Task: estimate the DFT-PBEsol result for Na2CdSnSeS3 (space group P1).
Answer: electron band mass 0.27 m_e

Q: What does DFT-HSE06 give for LuNbO4 (space group Cmc2_1)?
A: The electron band mass is 1.40 m_e.

Task: estimate the DFT-PBEsol result for CsAgCdO2 (space group C2/m).
Answer: electron band mass 0.39 m_e

Q: What does DFT-PBEsol give for In2P2S2Te3Se3 (space group P1)?
A: The electron band mass is 0.75 m_e.

Task: estimate the r2SCAN-L result for Rb2KTcO4 (space group I-4).
Answer: electron band mass 1.82 m_e

Q: What does DFT-r2SCAN give for Cu2TiSe3 (space group C2/m) (remark: doubtful)?
A: The electron band mass is 1.39 m_e.

Q: What does r2SCAN-L give for HfSn2GeO8 (space group Pmmm)?
A: The electron band mass is 0.27 m_e.

Q: What does DFT-PBEsol give for PbBi2SnO6 (space group R3)?
A: The electron band mass is 0.82 m_e.